First-principles data

r²SCAN run on Ta4CN (010) (space group C2/m, #12), slab thickness = 9.3 Å finished: surface energy γ = 3.3 J m-2
WC run on tetragonal CsAuBr3 perovskite (space group I4/mmm), (100) surface, 15.3 Å film (remark: doubtful: it includes the strain energy of another functional's geometry) finished: surface energy γ = 0.2 J m-2
r²SCAN run on TaRu2Fe (110) (space group Fm-3m, #225), slab thickness = 6.5 Å finished: surface energy γ = 2.8 J m-2
GGA-PBEsol run on SrCuGe (001) (space group P213, #198), slab thickness = 6.5 Å finished: surface energy γ = 0.9 J m-2
GGA-PBEsol run on MnFe3Ni (11-20) (space group R3m, #160), slab thickness = 4.8 Å (remark: doubtful) finished: surface energy γ = 3.0 J m-2
PET-OMat-S (machine-learned potential) run on KBaSb (space group P63/mmc), (11-20) surface, 8.9 Å film finished: surface energy γ = 0.4 J m-2
vdW-DF2 run on ScNiGa2 (space group Cmcm), (001) surface, 9.6 Å film (remark: doubtful: it includes the strain energy of another functional's geometry) finished: surface energy γ = 1.1 J m-2
GGA-PBEsol run on ScRhPtZn (space group F-43m), (110) surface, 6.6 Å film finished: surface energy γ = 1.7 J m-2
optB88-vdW run on Zr2Co2Cu (100) (space group P4/mbm, #127), slab thickness = 13.2 Å (remark: doubtful: it includes the strain energy of another functional's geometry) finished: surface energy γ = 2.2 J m-2
GGA-PBEsol run on Ta2VO6 (11-20) (space group P-31m, #162), slab thickness = 10.3 Å finished: surface energy γ = 1.3 J m-2
PET-OMat-S (machine-learned potential) run on SrTiO3 (strontium titanate) (space group R-3, #148), (10-11) surface plane, slab thickness = 13.3 Å finished: surface energy γ = 0.6 J m-2
r²SCAN run on alpha-lithium oxide (110), slab thickness = 14.6 Å finished: surface energy γ = 1.1 J m-2